Q: What does HSE give for α-VIr (-1.5% [100] uniaxial strain, lateral dimensions fixed)?
A: The lowest optical phonon at the zone centre (negative if imaginary) is 131.8 cm⁻¹.